First-principles data

With r2SCAN-L, we obtain for Mo3Au5 [#25] a theoretical bandgap energy of 0.00 eV.